DFT results

Au2Hg6OS3 (Pmm2, #25) by PBE+D3(BJ) => D(E) averaged from about 0.4 eV below to about 0.4 eV above EF 0.369 states/eV per atom
Re2TaTi (Fm-3m, #225), neutral antisite titanium on the tantalum sublattice, 32 atoms/cell by rVV10 => D(E) averaged from about 0.4 eV below to about 0.4 eV above EF 0.568 states/eV per atom
LuAsS4 (I41/amd) by PBEsol => D(E) averaged from about 0.4 eV below to about 0.4 eV above EF 0.105 states/eV per atom
Mo2Si4WZr (Pmm2, #25), silver incorporated on the tungsten sublattice, 1 in every 4 substituted by PBE => D(E) averaged from about 0.4 eV below to about 0.4 eV above EF 0.528 states/eV per atom
Se4TaW (P-6m2, #187), ε_biaxial = +0.5%, strain plane (0001) by r²SCAN+rVV10 => D(E) averaged from about 0.4 eV below to about 0.4 eV above EF 0.338 states/eV per atom
Ge6SiSn (P3m1, #156), neutral silicon vacancy, 32 atoms/cell by GFN1-xTB (tight binding) => D(E) averaged from about 0.4 eV below to about 0.4 eV above EF 0.314 states/eV per atom
PtSeTe (Cm), Br substituting for Te (site 1 of 3), 1 in 9 by LDA => D(E) averaged from about 0.4 eV below to about 0.4 eV above EF 0.377 states/eV per atom
N3NbTiZr (Imm2, #44), neutral titanium vacancy, 30 atoms/cell by PW91 => D(E) averaged from about 0.4 eV below to about 0.4 eV above EF 0.384 states/eV per atom
CoMnPd6 (P4/mmm, #123) by LDA (VWN) => D(E) averaged from about 0.4 eV below to about 0.4 eV above EF 1.170 states/eV per atom, near-EF spin polarization -33.52 %, largest local magnetic moment (spin contribution) 3.778 μB
CNTi2 (P-3m1, #164) by r2SCAN => D(E) averaged from about 0.4 eV below to about 0.4 eV above EF 0.367 states/eV per atom
N6Nb4TaV (P-62m, #189) by revPBE => D(E) averaged from about 0.4 eV below to about 0.4 eV above EF 0.131 states/eV per atom
MoN (P63/mmc), neutral Mo vacancy (site 2 of 2), 32-atom cell by PBE => D(E) averaged from about 0.4 eV below to about 0.4 eV above EF 0.401 states/eV per atom
MoN2V (P-3m1, #164), tungsten incorporated on the molybdenum sublattice (site 2 of 2), 1 in every 8 substituted by AM05 => D(E) averaged from about 0.4 eV below to about 0.4 eV above EF 0.470 states/eV per atom
ScZn3 (P6_3/mmc, #194) by AM05 => D(E) averaged from about 0.4 eV below to about 0.4 eV above EF 0.482 states/eV per atom
As3Ga4In2N3 (Cm, #8) by r2SCAN => D(E) averaged from about 0.4 eV below to about 0.4 eV above EF 0.052 states/eV per atom
AlGa4N3P2 (Cm, #8), silicon incorporated on the nitrogen sublattice (next to 3 Al and 1 Ga), 1 in every 9 substituted by PBE => D(E) averaged from about 0.4 eV below to about 0.4 eV above EF 0.107 states/eV per atom